Task: estimate the hybrid DFT (HSE06) result for Cd3S2Te [Imm2].
Answer: volume per atom 28 A^3/atom

Task: estimate the WC result for Ca on the Sr site (10-fold site) in Sr3AlO4F [I4/mcm] (site fraction 1/12) (remark: doubtful: it includes the strain energy of another functional's geometry).
Answer: substitution energy 0.5 eV